1. unterminated 4H-SiC(112̄0) surface, B atom (in BCl2; bonded to 2 Cl, and to C of the surface) of reacted BCl3 (split into BCl2 (on C and Si) and Cl (on Si)), coverage 0.93 per nm²: r²SCAN+rVV10 (remark: other products may be lower) shortest bond length B-Cl 1.75 Å, longest bond length B-Cl 1.84 Å, bond length B-C (to the surface) 1.52 Å, height above the adsorbate-free surface's top heavy atom 1.2 Å